Simulation summary

## AlMe2Cl adsorbed on 4H-SiC(0001), with one OH on each top Si atom, molecularly adsorbed at 1.02 per nm²
rev-vdW-DF2//r2SCAN+rVV10 results
remark: not checked against measurements; an idealized termination
E_ads (vs. ½ [AlMe2Cl]2): -0.22 eV

## AlMe2Cl adsorbed on β-Si3N4(10-10) with 4.5 NH2 and 4.5 NH per nm², coverage 0.76 per nm², intact
ωB97M-V//r2SCAN+rVV10 results
remark: not checked against measurements
E_ads (vs. ½ [AlMe2Cl]2): -1.30 eV

## AlMe2Cl adsorbed on bare amorphous Al2O3, molecularly adsorbed at 0.90 per nm²
RPBE-D3//r2SCAN+rVV10 results
remark: not checked against measurements; one small patch, and a learned potential made the glass; at best metastable, as a reacted form is lower in r2SCAN+rVV10
E_ads (vs. ½ [AlMe2Cl]2): -1.89 eV

## BH3 adsorbed on Ir(111), with a quarter layer of O in fcc hollows (2×2), coverage 0.98 per nm², intact
rev-vdW-DF2 results
remark: not checked against measurements; at best metastable, as a reacted form is lower in r2SCAN+rVV10
adsorption energy referenced to half a gas-phase B₂H₆ molecule: -0.59 eV